DFT results

Within r²SCAN, monoclinic LiSrNp2O8 (C2/m) is found to have a neptunium site moment of 0.46 Bohr magnetons.

orthorhombic PdSnTe (Pbca) was studied in r²SCAN, where its Pd–Sn nearest-neighbor distance equals 2.67 Å and its Pd–Te nearest-neighbor distance equals 2.71 Å.